1. AuMgBi in P3m1: GGA-PBEsol formation energy -0.18 eV/atom